First-principles data

formula, case, functional, remark, oxygen K-edge XAS onset (0.25 Mb cross-section threshold) [eV], "O K-edge XAS intensity-weighted average energy (IWAE, 528–548 eV) [eV]", 1st peak energy in O K-XANES (of 3 peaks) [eV], energy of the 2nd of 3 maxima in the oxygen K-edge X-ray absorption spectrum [eV], oxygen K-edge NEXAFS peak position (3rd peak out of 3) [eV]
"a-InGaZnO4 (low density, 5.24 g/cc)", "O atom (neighbours Ga at 1.79 Å (which has 4 O), Ga at 1.87 Å (5 O), Zn at 1.91 Å (4 O)), quenched structure 3, no defects, broadening of 1 eV, energy axis shifted so the ZnO peak matches experiment", r2SCAN with a full core hole, such values missed their lab check; a learned potential made the glass, 532.92, 538.99, 535.4, 538.0, 542.9